The (11-20) surface plane of In5AsSb4 (R-3m) (slab thickness = 4.2 Å) was studied in PET-OMAD-S (machine-learned potential), where its E_surf equals 0.35 J m⁻².
Within r²SCAN+rVV10, the (11-20) surface plane of W2MoN3 (P-6m2) (slab thickness = 5.7 Å) is found to have an electronic DOS in a window of about ±0.2 eV centered on the Fermi energy of 0.302 states/eV per atom.
InGa2P3 (P2) was studied in r²SCAN, where its cell parameter a equals 5.597 Å, its lattice parameter b equals 5.616 Å and its unit-cell parameter c equals 8.847 Å.
A neutral N monovacancy (VN) in Zr6C3N2 (C2/m) (vs. pure elements, 33 atoms/cell) was studied in r²SCAN+SOC, where its defect formation enthalpy ΔH_f equals 3.99 eV.
A neutral interstitial B atom (B(i)) in TaAl2C2 (P63/mmc) (40-site supercell) was studied in PBEsol (remark: doubtful: the average over energy may be far from the value at the Fermi level itself, and can even change the other way), where its electronic DOS in a window of about ±0.4 eV centered on the Fermi energy equals 0.234 states/eV per atom.
A neutral Cd antisite on the Al site (CdAl) in sodalite-type Cd4Al6O12S (46-site supercell) was studied in r²SCAN, where its M_tot per cell equals 1 μB and its largest on-site spin moment equals 0.161 μB.
Within HISS, Ta3B4 (Immm) is found to have an electronic DOS in a window of about ±0.4 eV centered on the Fermi energy of 0.215 states/eV per atom.
Pt6Ni5Al (C2/m) was studied in BEEF-vdW (remark: doubtful: it includes the strain energy of another functional's geometry), where its formation energy from the elements equals -0.24 eV per atom.
Cu3AgGe2S6 (P1) was studied in BEEF-vdW (remark: doubtful: it includes the strain energy of another functional's geometry), where its formation energy from the elements equals -0.32 eV per atom.
B7P2As3Sb2 (R3m) was studied in GFN1-xTB (tight binding), where its computed widest DOS gap near the Fermi level E_F equals 0.830 eV and its computed electronic gap between occupied and empty levels equals 0.830 eV.
A neutral Sb-on-Sn antisite (6-fold site) in Ni3Sn2Sb2 (P1) (35-atom cell) was studied in PBEsol, where its electronic DOS in a window of about ±0.4 eV centered on the Fermi energy equals 0.436 states/eV per atom.
A two-dimensional crystal of In2Te5 (C2/m) (4L) was studied in mTASK, where its ionization potential equals 4.98 eV.
Cd substituting for Hf (CdHf) in HfNi2Si2 (I4/mmm) (1 in every 5 substituted) was studied in r²SCAN, where its substitutional energy equals 3.66 eV.
Within PBEsol, Ba substituting for Ra (BaRa) in RaSrHfSnO6 (F-43m) (1 in every 4 substituted) is found to have a substitutional energy of -0.51 eV.
SrCa5Sn10 (Amm2) was studied in LDA (remark: doubtful: it includes the strain energy of another functional's geometry), where its formation energy from the elements equals -0.59 eV per atom.
AuAsTe (Pca21) was studied in rVV10, where its arithmetic mean of the Voigt and Reuss shear moduli equals 16.17 GPa, its VRH Young's modulus equals 42.66 GPa and its ν_VRH equals 0.319.